Calculated properties

Crystal & Symmetry & System & Method & Remark & Result \\
\hline
the reaction C2H4* + O* → CH2CH* + OH* on Ru(10-11) & - & - & harmonic transition-state theory on RPBE//rev-vdW-DF2 & - & log₁₀(k1/s⁻¹), forward step, per site with θ = 1 for each adsorbed reactant, T = 200 °C 1.2; log₁₀(k1/s⁻¹), forward step, per site with θ = 1 for each adsorbed reactant, T = 300 °C 3.3; log₁₀(k1/s⁻¹), forward step, per site with θ = 1 for each adsorbed reactant, T = 400 °C 4.7; log10 of the backward rate constant in site⁻¹ s⁻¹ at 300 °C and unit coverages 6.0 \\
a-In-Ga-Zn-O (In:Ga:Zn = 2:3:1) containing an F_i defect & - & at a site where it rests at charge -1 as a fluoride ion, with F bonded to Zn at 1.99 Å, In at 2.22 Å, Fermi level at the conduction band minimum, against ½F2 & HSE06 (relaxed in HSE06) & a learned potential made the glass; not checked against measurements; one site in one model & energy of formation for charge state -1 -3.11 eV \\
C2 surface species on an Al₃Ti(110) slab with aluminum termination & - & - & RPBE//rev-vdW-DF2 & the same calculation in rev-vdW-DF2 missed its lab check & E_f (vs. CH₄(g), H₂(g)) 4.20 eV \\
gas-phase ligand-exchange reaction In(CH₃)₃ + BCl₃ → In(CH₃)₂Cl + BCl₂CH₃ & - & - & CCSD(T)//ωB97X-D3(BJ) & not checked against measurements & enthalpy of reaction at 298 K -100.9 kJ/mol \\
amorphous 3:1:2 indium-gallium-zinc oxide & - & O atom (bonded to 2 In, 1 Ga and 1 Zn; 3.18 Å from the defect) at an O vacancy holding one H (charge +1; as H on metal; the missing O was bonded to 2 In and 1 Ga; nearest metals In at 2.0 Å, In at 2.4 Å, Ga at 2.4 Å, Ga at 3.2 Å and Zn at 3.5 Å) & HSE06 on r2SCAN geometries & such values missed their lab check; a learned potential made the glass & ¹⁷O NMR quadrupolar coupling parameter C_Q 3.53 MHz \\
t-phase ZrO₂ (space group P42/nmc) with 6.25 cation% La and 6.25 cation% Nb & - & stress-free, one quasi-random Zr28La2Nb2O64 cell & LDA & the same calculation in r2SCAN+rVV10 missed its lab check & εr^S (static, mean) 41.3; smallest principal component of the clamped static dielectric tensor 26.1; intermediate principal static κ at fixed strain 37.4; largest principal low-frequency dielectric constant, clamped (fixed strain) 60.5 \\
wurtzite AlN & P63mc & V on Al's site, charge +2, no free-carrier scattering, 1e20 defects/cm³ & r2SCAN + T-matrix and Boltzmann transport & this method missed its lab check on dopants that give free carriers & avg. phonon-defect scattering rate (ΔM only, f = 2 THz) 0.097 ns⁻¹; avg. phonon-defect scattering rate (ΔM only, f = 3 THz) 0.57 ns⁻¹; avg. phonon-defect scattering rate (ΔM only, f = 4 THz) 2.3 ns⁻¹; avg. phonon-defect scattering rate (ΔM only, f = 6 THz) 31 ns⁻¹; avg. phonon-defect scattering rate (ΔM only, f = 8 THz) 47 ns⁻¹; avg. phonon-defect scattering rate (ΔM only, f = 12 THz) 36 ns⁻¹ \\
amorphous SiO2 with 4.1 OH per nm² & - & etch step (*O)3Si(OH) + HF(g) → (*O)2SiF(OH) + *OH (HF breaking the Si-O back bond, with a neighbouring group of the surface as the proton's relay), at a site where one Si atom starts bonded to O at 1.59, O at 1.61, O at 1.64, O at 1.65 Å, 1.45 nm² cell & r2SCAN+rVV10 & one patch of a glass that a learned potential made; one site of one small amorphous model; the surface is metastable, as it has a lower form & lower limit of the imaginary vibrational frequency at the transition state 217 cm^-1 \\
an isolated pair of neutral Pd and Ba atoms & - & lowest electronic state found, spin-unrestricted & scalar-relativistic r2SCAN & - & ⟨S^2⟩ at 0.35 Å separation 0.00; ⟨S^2⟩ at 0.4 Å separation 0.00; ⟨S^2⟩ at 0.45 Å separation 0.00; ⟨S^2⟩ at 0.5 Å separation 2.00; ⟨S^2⟩ at 0.6 Å separation 3.01; ⟨S^2⟩ at 0.7 Å separation 2.01 \\
wurtzite AlN doped with 27.1% Sc on the cation sites & - & stress-free, one quasi-random Al35Sc13N48 cell & HSE06 & the same calculation in r2SCAN+rVV10 missed its lab check & kt² 16.7 % \\
amorphous InGaZnO₄ containing an O_i defect & - & at a site where it rests at charge 0 as a peroxide ion, with O bonded to Ga at 1.96 Å, Zn at 2.07 Å, In at 2.38 Å, and O bonded to Ga at 2.05 Å, Ga at 2.12 Å, In at 2.38 Å & HSE06 & a learned potential made the glass; not checked against measurements, and a related check on crystals missed; a single hole may be bound too weakly; one site in one model; includes a lasting rearrangement of the glass & effective two-electron correlation energy (U_eff) -0.87 eV \\
CoCl₂(101̄4) & - & reaction Co* + 2 Cl* + 2 NMe3(g) → Co vacancy + CoCl2(NMe3)2(g) at a top Co atom (originally bonded to 5 Cl), 1.49 nm² cell & HSE06-D3(BJ)//r2SCAN+rVV10 & not checked against measurements & overall reaction energy, normalised to the number of atoms removed 0.41 eV \\
interstitial O near the interface of amorphous HfO2 on amorphous In3GaZn2O8 & - & 0.9 Å into the amorphous HfO2 from interface 1, bonded to 2 Hf + 1 O at charge +1, bonded to 1 Hf + 1 In + 1 Zn at charge -2 & HSE06 & one site in one model; this method missed its lab check & effective correlation energy U for defect charge q = 0 0.87 eV; effective correlation energy U for defect charge q = -1 -0.77 eV \\
Mo(110), with half a layer of O in threefold hollows (2×1) & - & Mo(CO)6 adsorbed, 1.12 nm² cell, gas at 10 Pa & transition-state theory on rev-vdW-DF2//r2SCAN+rVV10 & not checked against measurements & log10 of the equilibrium fractional coverage by the intact molecule at 250 °C, ignoring reactions -10.0 \\
trimethyl(pyrrolidino)silane adsorbed on Si(100)-(2×1), with one OH and one H on each dimer, and every OH on the same side of the row & - & coverage 0.85 per nm², intact & HSE06-D3//r2SCAN+rVV10 & not checked against measurements & E_ads (negative for stable adsorption) -0.93 eV \\
ZnO (zinc monoxide) & - & As atom occupying a Zn lattice site (As(Zn)), charge +2, spin 1/2, about C3v symmetry, nucleus: Zn with 4 O at 1.94 to 2.16 Å, 3.35 Å from the atom with the most spin, mean of 3 alike & PBEsol on HSE06 geometries & this charge is never the stable one & CQ(⁶⁷Zn) 28.0 MHz; net spin within the atom's Voronoi cell 0.005 electrons \\
H loss from cyclo[CCHCHCHCHCH]* to the surface, giving cyclo[CCCHCHCHCH]* + H*, on Rh(111) & - & - & optB88-vdW//rev-vdW-DF2 & the same calculation in rev-vdW-DF2 missed its lab check & forward barrier Ea,fwd, referenced to the adsorbed reactant 0.94 eV \\
Si-site W at the commensurate tetragonal WSi₂(110)/TiN(111) heterointerface, Ti-terminated on the TiN side & - & one antisite atom per 0.71 nm², matched at 4:9 surface cells, rotated by 0.2°, TiN strained by 1.2% and 0.4% & r²SCAN & this method missed its lab check; an idealized interface, with no sites tried inside the TiN; the conductor would break within itself first & ΔW_sep per antisite (Rice–Wang), antisite on the TiN fracture surface, negative if embrittling 2.61 eV; change in work of separation normalised per unit area, antisite on the TiN fracture surface 0.59 J m-2 \\
the gas-phase dissociative electron attachment e⁻ + CS2 → CS + S⁻ & - & - & ωB97M-V//ωB97X-D3(BJ) & not checked against measurements & thermochemical threshold Eth(0 K) 2.46 eV \\
splitting of chemisorbed CHNH into adsorbed CNH and a hydrogen adatom on Al-terminated RuAl(100) & - & - & r2SCAN+rVV10//rev-vdW-DF2 & not checked against measurements & reaction energy relative to isolated adsorbed species, without coadsorbate interactions 0.91 eV \\
hydrogenated amorphous silicon carbonitride (SiCN:H) with 39% H (modelled as Si36N22C28H54) & - & reaction Si-H + H2S → Si-SH + H2 of one molecule with one Si-H bond, at one 1.49 Å bond picked as typical, with the attacked Si bonded to H at 1.49, N at 1.74, N at 1.75 and C at 1.88 Å, and the leaving H to 1 Si & r2SCAN on r2SCAN+rVV10 geometries & not checked against measurements; the glass is a bond-switching model & energy of the pre-reaction complex relative to the gas-phase molecule and the bare glass 0.09 eV \\
monoclinic ZrO2 & P21/c & Ru on Zr's site, net spin 1 μB at charge -1 and 0 μB at charge -2 & HISS & such values missed their lab check & vertical photoluminescence energy for electron capture at charge -1 0.60 eV; vertical optical ionization energy, electron to the conduction band, initial charge state -2 2.53 eV \\
wurtzite Al₀.₆₇Sc₀.₃₃N(0001) thin-film capacitor with its top and bottom Al(111) electrodes shorted together & - & 8 cation planes thick, ordered alloy with zigzag chains of the rarer cation, fcc Al strained to fit the film, abrupt single-domain model, with 2/3 N added for each outermost cation at its top interface & r2SCAN+rVV10 & not checked against measurements; an electrode reconstructed & average electron barrier of the two contacts, poled up minus poled down -0.05 eV; ΔE (Pup state minus P_down state) -0.13 J m-2; top-electrode voltage needed to cancel the built-in energy bias between the two polarities, to first order 0.06 V \\
clean TiN (100) facet & - & reaction [C5H7O2]* + Ru(tmm)(CO)3 → [C5H7O2]Ru(tmm)(CO)2* + CO (Ru(tmm)(CO)3 = tricarbonyl(trimethylenemethane)ruthenium) at a full inhibitor layer of acetylacetone (enol) (bound by Hacac → C5H7O2* + ½ H2; 3.4 per nm²), 1.78 nm² cell, gas at 10 Pa & transition-state theory on rev-vdW-DF2//r2SCAN+rVV10 & not checked against measurements; from a constrained structure, not a true saddle; its electronic state is in doubt; with estimated vibrations & log10 of the forward rate constant from the adsorbed state (s⁻¹) at 250 °C -39.7 \\
4H-carborundum & - & W interstitial (Wᵢ), 4H polytype, neutral & HSE06 & from a small supercell, whose images affect the defect strongly & distance between W and its 3 nearest C neighbours 2.18 angstrom; force constant k of the W–C stretch (3 nearest C atoms) 16.4 eV/Å²; distance between W and its 3 nearest Si neighbours 2.21 angstrom; force constant k of the W–Si stretch (3 nearest Si atoms) 19.1 eV/Å²; tungsten–carbon separation for the 4th to 6th closest neighbouring carbon atoms 2.31 angstrom; k_stretch(W–C) for the 4th–6th nearest C 7.3 eV/Å² \\
isolated system of one neutral sodium atom and one neutral copper atom & - & lowest electronic state found, head-on collision, by centre-of-mass energy & scalar-relativistic MP2 & not checked against measurements & distance of closest approach at 1 eV 1.737 angstrom; distance of closest approach at 3 eV 1.580 angstrom; distance of closest approach at 10 eV 1.334 angstrom; distance of closest approach at 100 eV 0.861 angstrom; distance of closest approach at 300 eV 0.635 angstrom; distance of closest approach at 1000 eV 0.4264 angstrom \\
freestanding (101)-oriented HfO₂ thin film 8 cation layers thick, cut from the ferroelectric orthorhombic Pca2_1 phase & - & polar axis c, with 1 × (O replaced by 2 F) on each face per 36 Å² cell & r2SCAN+rVV10 & not checked against measurements & bulk energy difference ΔE, parent phase minus monoclinic (P21/c) phase 44.8 meV per cation \\
gas-phase dissociation Si(OH)2(OMe) → Si(OH)(OMe) + OH & - & - & r2SCAN-D4//ωB97X-D3(BJ) & not checked against measurements & bond dissociation energy (BDE) at 0 K 3.57 eV \\
O vacancy near the SiO₂/Si₃N₄ interface & - & 0.2 Å into the amorphous Si3N4 from interface 1, at a site bonded to 2 Si, Fermi level at the VBM of amorphous Si3N4, against O2 molecules & HSE06 & one site in one model; the defect moves or rebonds away from this site; not checked against measurements & formation energy for a defect charge of +1 5.92 eV \\
isolated system of one neutral hydrogen atom and one neutral arsenic atom & - & lowest electronic state found, head-on collision, by centre-of-mass energy & scalar-relativistic r2SCAN & not checked against measurements & distance of closest approach at 1 eV 1.068 angstrom; distance of closest approach at 3 eV 1.002 angstrom; distance of closest approach at 10 eV 0.862 angstrom; distance of closest approach at 30 eV 0.679 angstrom; distance of closest approach at 100 eV 0.4541 angstrom; distance of closest approach at 300 eV 0.2918 angstrom \\
Al in place of one Rh atom 2.3 Å below the Al/Rh-terminated RhAl(110) surface & - & - & BEEF-vdW on rescaled rev-vdW-DF2 geometries & the same calculation in rev-vdW-DF2 missed its lab check on pure metals; reference state: run without spin, though it may be magnetic & segregation energy relative to the equivalent site 4.3 Å below the surface (negative if this site is favored) -0.70 eV \\
gas-phase dissociative ionization e⁻ + RhCp(CO)(py) → RhCp(CO)⁺ + pyridine + 2 e⁻ & - & py: pyridine & ωB97M-V//ωB97X-D3(BJ) & not checked against measurements & thermochemical threshold Eth(0 K) 8.18 eV \\